Computed values

According to rev-vdW-DF2, trigonal WMoS2Te2 (P3m1) (+3% isotropic strain within the (0001) plane) has a calculated electronic band gap of 0.23 eV.
At the PET-MAD-S 1.6+D3(BJ) (machine-learned potential) level, triclinic Mg5Zn3Se6Te2 (P1) (P1 site ordering, fraction of unlike pairs = 50%) shows an atomic volume of 26.1 Å³/atom.
According to MACE-MPA-0+D3(BJ) (machine-learned potential), orthorhombic SnGe2SiO8 (Cmmm) has an atomic volume of 9.8 Å³/atom.
According to WC, tetragonal HfSnO4 (P-4m2) has a heat of formation of -2.56 eV/atom.